DFT results

1. CdHg2S3 (I-4m2): hybrid DFT (HSE06) calculated band-gap energy 0.90 eV
2. InSeO3F (P-1), (100) surface, 8.2 Å film: DFT (PBEsol) calculated band-gap energy 3.13 eV
3. Lu6IrTe2 (P-62m): optPBE-vdW calculated band-gap energy 0.00 eV
4. HfTiIr4Ga2 (Cmmm): DFT (PBEsol) calculated band-gap energy 0.00 eV
5. RhTeBr (P3m1), ultrathin sheet, 2 layers: GW (G₀W₀@r2SCAN) calculated band-gap energy 1.60 eV
6. Mg2TaN3 (Cmc21), (100) surface, 5.1 Å film: DFT (PBEsol) calculated band-gap energy 2.32 eV
7. Cr4Fe5 (I4/mmm): DFT (r2SCAN) calculated band-gap energy 0.00 eV
8. Pd3Ni2 (C2/c): DFT (r2SCAN) calculated band-gap energy 0.00 eV
9. MnCoPtAl (F-43m): DFT (PBEsol) calculated band-gap energy 0.00 eV
10. CuSnSb (110) (F-43m), 9.1 Å film: WC calculated band-gap energy 0.00 eV
11. Zr2TiSnTe8 (P2/m): HSE06+D3(BJ) calculated band-gap energy 0.00 eV
12. Ta2Mn3Au (P63/mmc): DFT (r2SCAN) calculated band-gap energy 0.00 eV